DFT results

Bi2NiGeO6 (R3)
functional: r²SCAN+U
maximum phonon frequency: 685 cm⁻¹
phonon band center: 313 cm⁻¹
ΘD from the first moment of the phonon DOS: 601 K
maximum phonon gap: 26 cm⁻¹
zero-point energy: 58.3 meV/atom
isochoric specific heat capacity (298 K): 0.311 J g⁻¹ K⁻¹

CuMn2(PO4)2 (P-1, no. 2)
functional: r²SCAN+U
maximum phonon frequency: 1155 cm⁻¹
highest zone-centre LO frequency: 1143 cm⁻¹
phonon band center: 456 cm⁻¹
ΘD from the first moment of the phonon DOS: 876 K
maximum phonon gap: 286 cm⁻¹
zero-point energy: 84.9 meV/atom

HfSn (P2_13, no. 198)
functional: r²SCAN
maximum phonon frequency: 191 cm⁻¹

Ca2RuH6 (Fm-3m, no. 225)
functional: r²SCAN
maximum phonon frequency: 1860 cm⁻¹
phonon band center: 778 cm⁻¹
ΘD from the first moment of the phonon DOS: 1493 K
maximum phonon gap: 661 cm⁻¹
zero-point energy: 144.7 meV/atom
isochoric specific heat capacity (298 K): 0.579 J g⁻¹ K⁻¹

Ti2O(PO4)2 (P-1, no. 2)
functional: r²SCAN
maximum phonon frequency: 1235 cm⁻¹
highest zone-centre LO frequency: 1229 cm⁻¹
phonon band center: 497 cm⁻¹
ΘD from the first moment of the phonon DOS: 954 K
maximum phonon gap: 104 cm⁻¹
zero-point energy: 92.5 meV/atom

Cs2ZrO3 (Cmcm)
functional: r²SCAN
maximum phonon frequency: 725 cm⁻¹
highest zone-centre LO frequency: 725 cm⁻¹
phonon band center: 240 cm⁻¹
ΘD from the first moment of the phonon DOS: 461 K
maximum phonon gap: 41 cm⁻¹
zero-point energy: 44.6 meV/atom

MgZnTeSe (R3m, no. 160)
functional: r²SCAN+rVV10
maximum phonon frequency: 305 cm⁻¹
highest zone-centre LO frequency: 305 cm⁻¹
phonon band center: 159 cm⁻¹
ΘD from the first moment of the phonon DOS: 304 K
maximum phonon gap: 24 cm⁻¹
zero-point energy: 29.5 meV/atom

TaVO4 (C2/m, no. 12)
functional: r²SCAN+U
maximum phonon frequency: 974 cm⁻¹
highest zone-centre LO frequency: 965 cm⁻¹
phonon band center: 385 cm⁻¹
ΘD from the first moment of the phonon DOS: 738 K
maximum phonon gap: 9 cm⁻¹
zero-point energy: 71.6 meV/atom

LaScRuO6 (P312, no. 149)
functional: r²SCAN
remark: has imaginary modes; may be too low, without LO-TO splitting
maximum phonon frequency: 711 cm⁻¹

NdP5 (P2_1/m, no. 11)
functional: r²SCAN
remark: may be too low, without LO-TO splitting
maximum phonon frequency: 501 cm⁻¹

K2Pb2Ge2O7 (P-3, no. 147)
functional: r²SCAN
maximum phonon frequency: 902 cm⁻¹
highest zone-centre LO frequency: 902 cm⁻¹
phonon band center: 300 cm⁻¹
ΘD from the first moment of the phonon DOS: 576 K
maximum phonon gap: 205 cm⁻¹
zero-point energy: 55.9 meV/atom

KCr5S8 (C2/m, no. 12)
functional: r²SCAN
maximum phonon frequency: 390 cm⁻¹
highest zone-centre LO frequency: 387 cm⁻¹
phonon band center: 240 cm⁻¹
ΘD from the first moment of the phonon DOS: 460 K
maximum phonon gap: 0 cm⁻¹
zero-point energy: 44.6 meV/atom